The reaction Ge-H* + ZrCl4 → Ge-ZrCl3* + HCl (ligand exchange on a hydrogen-ended surface) on Ge(100) (2×1) surface with two H per dimer, one on each dimer atom (in-plane supercell area 1.28 nm²) was studied in transition-state theory on HSE06-D3(BJ)//r²SCAN+rVV10 (remark: not checked against measurements; the products lie above the transition state), where its log10 of the rate of crossing the barrier in s⁻¹ (from the gas at 1 Torr, per free site, 100 °C) equals -6.6, its log10 of the rate of crossing the barrier in s⁻¹ (from the gas at 1 Torr, per free site, 200 °C) equals -4.8, its log10 of the rate of crossing the barrier in s⁻¹ (from the gas at 1 Torr, per free site, 300 °C) equals -3.6, its log10 of the rate of crossing the barrier in s⁻¹ (from the gas at 1 Torr, per free site, 400 °C) equals -2.8, its log10 of the rate constant of crossing the barrier in s⁻¹ (from the adsorbed state, 100 °C) equals -5.3 and its log10 of the rate constant of crossing the barrier in s⁻¹ (from the adsorbed state, 200 °C) equals -1.4.
Within transition-state theory on RPBE//r²SCAN+rVV10, the reaction AsH3(g) → AsH2* + H* (dissociative adsorption; AsH2 goes to the Al rest atom and H to the Al adatom) at an adatom and the nearest rest atom (bare Al and bare Al) on Al-adatom (2 × 2) structure of the clean AlN(0001) surface (A_cell = 1.00 nm²) (remark: r2SCAN+rVV10 missed its lab check on barriers; one fragment hasn't reached its own site) is found to have a log10 of the rate of crossing the barrier in s⁻¹ (from the gas at 1 Torr, per free site, 1100 °C) of 2.1, a log10 of the rate of crossing the barrier in s⁻¹ (from the gas at 1 Torr, per free site, 1350 °C) of 2.2, a log10 of the rate of crossing the barrier in s⁻¹ (from the gas at 1 Torr, per free site, 1600 °C) of 2.4 and a log10 of the rate constant of crossing the barrier in s⁻¹ (from the adsorbed state, 1100 °C) of 11.5.
The etch step (*C)2CH2 + H(g) → (*C)CH3 + *C• (H• breaking the C-C back bond; once the site has reacted with 1 H2) on H-terminated diamond(100)-(2×1) with one H per dimer atom (1.01 nm² slab cell) was studied in transition-state theory on ωB97M-V//r²SCAN+rVV10 (remark: r2SCAN+rVV10 missed its lab check on barriers; semilocal DFT tends to lower or remove radicals' barriers), where its log10 of the rate of crossing the barrier in s⁻¹ (from the gas at 1 Torr, per free site, 25 °C) equals -24.2, its log10 of the rate of crossing the barrier in s⁻¹ (from the gas at 1 Torr, per free site, 250 °C) equals -11.7 and its log10 of the rate of crossing the barrier in s⁻¹ (from the gas at 1 Torr, per free site, 600 °C) equals -5.0.
Within transition-state theory on HSE06-D3(BJ)//r²SCAN+rVV10 with a ωB97M-V cluster correction, the reaction SbH3(g) → SbH2* + H* (dissociative adsorption) at the two atoms of the upper terrace's last dimer (bare Si and bare Si) on otherwise H-covered Si(001)-2×1 with rebonded SB steps (4.73 nm² cell) (remark: r2SCAN+rVV10 missed its lab check on barriers; a barrierless path may exist; a lower path may exist) is found to have a log10 of the rate of crossing the barrier in s⁻¹ (from the gas at 1 Torr, per free site, 400 °C) of 3.4, a log10 of the rate of crossing the barrier in s⁻¹ (from the gas at 1 Torr, per free site, 600 °C) of 3.2, a log10 of the rate of crossing the barrier in s⁻¹ (from the gas at 1 Torr, per free site, 800 °C) of 3.2, a log10 of the rate of crossing the barrier in s⁻¹ (from the gas at 1 Torr, per free site, 1000 °C) of 3.2, a log10 of the rate constant of crossing the barrier in s⁻¹ (from the adsorbed state, 400 °C) of 11.3 and a log10 of the rate constant of crossing the barrier in s⁻¹ (from the adsorbed state, 600 °C) of 11.6.